{"compound": "Rh", "space_group": "No. 225", "system": "random substitution of rhodium by vanadium, 2.9 defects per 100 lattice sites", "method": "DFT-PBEsol", "d_min(V–V) [angstrom]": 2.81, "minimum V–Rh nearest-neighbor distance [angstrom]": 2.56, "d_min(Rh–Rh) [angstrom]": 2.59}